DFT results

crystal & symmetry & case & method & remark & result & observed \\
\hline
Al$_2$Ga$_3$InN$_6$ & R3, No. 146 & biaxially strained by +3% in the (0001) plane & DFT-PBEsol & - & calculated smallest direct gap 1.585 eV & - \\
Ta$_2$CaO$_6$ & Fm$\bar{3}$m, No. 225 & - & DFT-r2SCAN & - & shear modulus (Hill average) 117.6 GPa; Young's modulus (Hill average) 300.1 GPa; elastic constant C11 502.1 GPa; elastic constant C12 84.16 GPa; elastic constant C44 78.42 GPa & - \\
Si$_5$Ge$_7$P$_{16}$ & P1, No. 1 & - & DFT-r2SCAN & - & mean electron mass 0.37 m_e & - \\
Sn$_2$Ge$_3$ & R$\bar{3}$m, No. 166 & biaxially strained by -0.8% in the (0001) plane & GFN1-xTB (tight binding) & - & volume 27.3 Å³/atom & - \\
Ti$_2$SrBaO$_6$ & P4/mmm, No. 123 & - & SCAN & doubtful: it includes the strain energy of another functional's geometry & energy of formation -3.49 eV/atom & - \\
WO$_3$ & P4/nmm, No. 129 & biaxially strained by -3% in the (001) plane & DFT (LDA) & doubtful & mean electron mass 0.24 m_e & unstrained WO3 (P21/c): electron mass = 0.9 m_e (298 K, approximate value) \\
In4Al2As5Sb & P1 & - & PET-OMat-S+D3(BJ) (machine-learned potential) & without LO-TO splitting & top optical phonon 325 cm-1 & - \\
Sn$_3$S$_2$Se & Immm, No. 71 & biaxially strained by -3% in the (100) plane & DFT-PBEsol & - & volume 23.6 Å³/atom & - \\
FeScLa$_2$O$_6$ & P4/mmm, No. 123 & under 3 GPa & DFT-PBE & - & net moment 0.23 μB/atom & - \\
TiSi$_4$C$_5$ & R3m, No. 160 & biaxially strained by -2.4% in the (11$\bar{2}$0) plane & DFT-PBE & - & calculated smallest direct gap 1.500 eV & - \\
SnSi$_3$O$_8$ & C2/m, No. 12 & - & DFT-PBEsol & - & energy of formation -2.43 eV/atom & - \\
Cs2RbTaSe8 & I-42m & - & DFT (LDA) & - & bulk modulus 23 GPa & - \\
Pb$_2$Cs$_2$Cl$_3$Br$_3$ & Pmm2, No. 25 & - & DFT-PBEsol & - & mean electron mass 0.32 m_e & - \\
LiAu & P2/m & - & DFT-PBE & - & energy of formation -0.48 eV/atom & - \\
Ga2SeS & - & sheet & DFT (LDA) & doubtful & mean electron mass 0.44 m_e & - \\
AlIn$_5$Ni$_3$ & P3m1, No. 156 & - & DFT-PBE & - & density of states within about 0.2 eV of the Fermi level 0.434 states/eV per atom & - \\